formula; space group; system; method; κ_L ∥ a (within one 100 nm grain) [W/(m·K)]; phonon thermal conductivity in the b direction inside one 100 nm grain [W/(m·K)]; phonon thermal conductivity in the c direction inside one 100 nm grain [W/(m·K)]
orpiment (diarsenic trisulfide); -; temp. 600 K; r2SCAN+rVV10; 1.2; 0.42; 2.5
ZrCuSiAs-type LaZnAsO; P4/nmm; at 600 K; DFT-r2SCAN; 3.1; 3.1; 0.97
TaCu3Te3S; R3m; temp. 600 K; r2SCAN+rVV10; 1.6; 1.6; 1.5
Ag3Sm2CsTe5; Cmcm; temp. 300 K; r2SCAN+rVV10; 0.77; 0.43; 0.57
CrGaCoO4; P4_122; temp. 600 K; r2SCAN+U; 5.9; 5.9; 6.5
Ba2CaIn2As4; C2/m; at 300 K; r2SCAN+rVV10; 0.92; 1.6; 0.89
Ba3Se2S; C2/c; at 600 K; r2SCAN+rVV10; 1.8; 1.7; 1.8
PdGeO4; C2/m; temp. 600 K; r2SCAN+rVV10; 2.0; 24; 24
RhPTe; Pbca; temp. 300 K; DFT-r2SCAN; 9.5; 10; 7.6
CuPbP2O7; P2_1/c; temp. 300 K; DFT-r2SCAN; 0.78; 1.5; 1.2
Ba2Sb2O7; Imma; temp. 600 K; DFT-r2SCAN; 1.6; 1.7; 1.4
LaSrON; Pmma; temp. 300 K; DFT-r2SCAN; 8.8; 4.7; 4.6